DFT results

transition-state theory on ωB97M-V//r2SCAN+rVV10 gives MoOCl4 adsorbed on amorphous MoO3 slab with a surface OH density of 4.1 per nm², modeling the native oxide on molybdenum (1.46 nm² cell) (remark: not checked against measurements; one patch of a glass that a learned potential made) an Arrhenius activation energy for molecular desorption (250 °C) of 0.76 eV, a lg(k_des/s⁻¹), molecular desorption, T = 150 °C of 7.9, a lg(k_des/s⁻¹), molecular desorption, T = 250 °C of 9.7, a lg(k_des/s⁻¹), molecular desorption, T = 350 °C of 10.9 and a lg(k_des/s⁻¹), molecular desorption, T = 450 °C of 11.7.

transition-state theory on rev-vdW-DF2//r2SCAN+rVV10 gives bis(tert-butylimido)bis(dimethylamido)molybdenum adsorbed on amorphous TiO2 with 4.1 OH per nm² (1.46 nm² cell) (remark: not checked against measurements; one patch of a glass that a learned potential made) an Arrhenius activation energy for molecular desorption (250 °C) of 1.22 eV, a lg(k_des/s⁻¹), molecular desorption, T = 150 °C of 9.9 and a lg(k_des/s⁻¹), molecular desorption, T = 250 °C of 12.7.

transition-state theory on r2SCAN+rVV10 gives (diisopropylamino)silane adsorbed on a-Si3N4 with 4.3 NH2/nm² and 4.3 NH/nm² (1.16 nm² cell) (remark: not checked against measurements; one patch of a glass that a learned potential made; the slab has a lower form) an Arrhenius activation energy for molecular desorption (250 °C) of 0.57 eV, a log10 of the attempt frequency for molecular desorption in s⁻¹ at 250 °C of 17.8, a lg(k_des/s⁻¹), molecular desorption, T = 150 °C of 11.0 and a lg(k_des/s⁻¹), molecular desorption, T = 250 °C of 12.3.

transition-state theory on ωB97M-V//r2SCAN+rVV10 gives bis(2,4-dimethylpentadienyl)ruthenium adsorbed on a full inhibitor layer of bis(dimethylamino)dimethylsilane (bound by SiMe2(NMe2)2 + H* → SiC4H12N* + C2H7N; 2.1 per nm²), less one molecule per cell, on amorphous SiO2 film surface with an areal OH density of 4.1/nm² (1.45 nm² cell) (remark: not checked against measurements; one patch of a glass that a learned potential made; the reference layer relaxed to a lower form; the slab has a lower form; with estimated vibrations) an Arrhenius activation energy for molecular desorption (250 °C) of 0.77 eV, a lg(k_des/s⁻¹), molecular desorption, T = 150 °C of 9.8, a lg(k_des/s⁻¹), molecular desorption, T = 250 °C of 11.5 and a lg(k_des/s⁻¹), molecular desorption, T = 350 °C of 12.7.

transition-state theory on r2SCAN+rVV10 gives MoO2Cl2 adsorbed on a full inhibitor layer of pyridine (bound by pyridine → C5H4N* + ½ H2; 4.7 per nm²) on bare Cu(111) (1.48 nm² cell) (remark: not checked against measurements; the adsorbed precursor is ionized, so this holds only at about one per cell; with estimated vibrations) an Arrhenius activation energy for molecular desorption (400 °C) of 1.10 eV, a log10 of the attempt frequency for molecular desorption in s⁻¹ at 400 °C of 16.4, a lg(k_des/s⁻¹), molecular desorption, T = 250 °C of 5.8, a lg(k_des/s⁻¹), molecular desorption, T = 400 °C of 8.2 and a lg(k_des/s⁻¹), molecular desorption, T = 550 °C of 9.7.

transition-state theory on optB88-vdW//r2SCAN+rVV10 gives MoOF4 adsorbed on a full inhibitor layer of acetic acid (bound by AcOH → C2H3O2* + ½ H2; 5.6 per nm²) on bare TiN(100) (1.78 nm² cell) (remark: not checked against measurements; each molecule is taken to wait as the bound ion; its electronic state is in doubt; the adsorbed precursor is ionized, so this holds only at about one per cell; with estimated vibrations) an Arrhenius activation energy for molecular desorption (400 °C) of 1.12 eV, a lg(k_des/s⁻¹), molecular desorption, T = 250 °C of 5.1, a lg(k_des/s⁻¹), molecular desorption, T = 400 °C of 7.5 and a lg(k_des/s⁻¹), molecular desorption, T = 550 °C of 9.0.

transition-state theory on rev-vdW-DF2//r2SCAN+rVV10 predicts that tetrakis(tert-butoxo)hafnium adsorbed on a full inhibitor layer of butanal (bound by butanal → C4H7O* + ½ H2; 4.0 per nm²), less one molecule per cell, on bare W(110) (1.48 nm² cell) (remark: not checked against measurements; with estimated vibrations) has an Arrhenius activation energy for molecular desorption (250 °C) of 0.84 eV, a lg(k_des/s⁻¹), molecular desorption, T = 150 °C of 10.8 and a lg(k_des/s⁻¹), molecular desorption, T = 250 °C of 12.7.

transition-state theory on rev-vdW-DF2//r2SCAN+rVV10 gives dichlorobis(cyclopentadienyl)hafnium adsorbed on a full inhibitor layer of acetylacetone (enol) (bound by Hacac → C5H7O2* + ½ H2; 2.5 per nm²) on bare (0001) face of ruthenium (1.57 nm² cell) (remark: not checked against measurements; with estimated vibrations) an Arrhenius activation energy for molecular desorption (250 °C) of 0.73 eV, a lg(k_des/s⁻¹), molecular desorption, T = 150 °C of 9.0, a lg(k_des/s⁻¹), molecular desorption, T = 250 °C of 10.7 and a lg(k_des/s⁻¹), molecular desorption, T = 350 °C of 11.8.

transition-state theory on ωB97M-V//r2SCAN+rVV10 gives 1,3-dimethylimidazol-2-ylidene adsorbed on amorphous HfO2 film surface with an areal OH density of 6.7/nm² (1.19 nm² cell) (remark: not checked against measurements; one patch of a glass that a learned potential made) an Arrhenius activation energy for molecular desorption (250 °C) of 1.65 eV, a lg(k_des/s⁻¹), molecular desorption, T = 150 °C of -1.9, a lg(k_des/s⁻¹), molecular desorption, T = 250 °C of 1.9, a lg(k_des/s⁻¹), molecular desorption, T = 350 °C of 4.5 and a lg(k_des/s⁻¹), molecular desorption, T = 450 °C of 6.3.

transition-state theory on r2SCAN+rVV10 predicts that MoO2Cl2 adsorbed on amorphous Ta2O5 film surface with an areal OH density of 4.7/nm² (1.27 nm² cell) (remark: not checked against measurements; includes a surface proton's move; one patch of a glass that a learned potential made; the slab has a lower form) has an Arrhenius activation energy for molecular desorption (250 °C) of 1.69 eV, a log10 of the attempt frequency for molecular desorption in s⁻¹ at 250 °C of 18.7, a lg(k_des/s⁻¹), molecular desorption, T = 150 °C of -1.5, a lg(k_des/s⁻¹), molecular desorption, T = 250 °C of 2.4, a lg(k_des/s⁻¹), molecular desorption, T = 350 °C of 5.0 and a lg(k_des/s⁻¹), molecular desorption, T = 450 °C of 6.8.

transition-state theory on ωB97M-V//r2SCAN+rVV10 predicts that bis(dimethylamino)dimethylsilane adsorbed on AlN(0001) with every outermost Al atom capped, 75% by NH2 and 25% by NH3 (1.00 nm² cell) (remark: not checked against measurements; the polar slab has an unscreened field) has an Arrhenius activation energy for molecular desorption (250 °C) of 0.57 eV, a lg(k_des/s⁻¹), molecular desorption, T = 150 °C of 10.9, a lg(k_des/s⁻¹), molecular desorption, T = 250 °C of 12.2 and a lg(k_des/s⁻¹), molecular desorption, T = 350 °C of 13.1.

transition-state theory on HSE06-D3(BJ)//r2SCAN+rVV10 predicts that MoCl5 adsorbed on a full inhibitor layer of aniline (bound by aniline + OH* → C6H6N* + H2O; 4.2 per nm²), less one molecule per cell, on OH-covered Cu2O(100) (5.6 bridging OH per nm²), a model for native Cu oxide (1.43 nm² cell) (remark: not checked against measurements; its electronic state is in doubt; the adsorbed precursor is ionized, so this holds only at about one per cell; with estimated vibrations) has an Arrhenius activation energy for molecular desorption (400 °C) of 1.81 eV, a lg(k_des/s⁻¹), molecular desorption, T = 250 °C of -1.2, a lg(k_des/s⁻¹), molecular desorption, T = 400 °C of 2.7 and a lg(k_des/s⁻¹), molecular desorption, T = 550 °C of 5.1.

transition-state theory on HSE06-D3(BJ)//r2SCAN+rVV10 predicts that Mo(CO)6 adsorbed on a full inhibitor layer of 2,2,6,6-tetramethyl-3,5-heptanedione (enol) (bound by Hthd + OH* → C11H19O2* + H2O; 1.8 per nm²), less one molecule per cell, on amorphous Al2O3 film surface with an areal OH density of 7.2/nm² (1.11 nm² cell) (remark: not checked against measurements; one patch of a glass that a learned potential made; the slab has a lower form; with estimated vibrations) has an Arrhenius activation energy for molecular desorption (250 °C) of 0.67 eV, a lg(k_des/s⁻¹), molecular desorption, T = 150 °C of 8.4, a lg(k_des/s⁻¹), molecular desorption, T = 250 °C of 10.0 and a lg(k_des/s⁻¹), molecular desorption, T = 350 °C of 11.0.

transition-state theory on optB88-vdW//r2SCAN+rVV10 predicts that MoO2Cl2 adsorbed on a full inhibitor layer of diethyl sulfide (bound by Et2S → C2H5S* + C2H5*; 2.6 per nm²), less one molecule per cell, on bare (110) face of molybdenum (1.54 nm² cell) (remark: not checked against measurements; the reference layer relaxed to a lower form; with estimated vibrations) has an Arrhenius activation energy for molecular desorption (400 °C) of 4.02 eV, a lg(k_des/s⁻¹), molecular desorption, T = 250 °C of -20.6, a lg(k_des/s⁻¹), molecular desorption, T = 400 °C of -11.9 and a lg(k_des/s⁻¹), molecular desorption, T = 550 °C of -6.5.

transition-state theory on optB88-vdW//r2SCAN+rVV10 gives HfCl4 adsorbed on a full inhibitor layer of butanal (bound by butanal + H* → C4H9O*; 3.0 per nm²) on hydroxylated monoclinic ZrO2(-111), with 4.5 bridging OH per nm² (1.33 nm² cell) (remark: not checked against measurements; with estimated vibrations) an Arrhenius activation energy for molecular desorption (250 °C) of 1.43 eV, a lg(k_des/s⁻¹), molecular desorption, T = 150 °C of 1.3, a lg(k_des/s⁻¹), molecular desorption, T = 250 °C of 4.6 and a lg(k_des/s⁻¹), molecular desorption, T = 350 °C of 6.8.

transition-state theory on rev-vdW-DF2//r2SCAN+rVV10 predicts that H2 adsorbed on bare (0001) face of cobalt (0.84 nm² cell) (remark: this method missed its lab check on desorption) has an Arrhenius activation energy for molecular desorption (250 °C) of 0.21 eV, a lg(k_des/s⁻¹), molecular desorption, T = 150 °C of 11.6, a lg(k_des/s⁻¹), molecular desorption, T = 250 °C of 12.1, a lg(k_des/s⁻¹), molecular desorption, T = 350 °C of 12.4 and a lg(k_des/s⁻¹), molecular desorption, T = 450 °C of 12.6.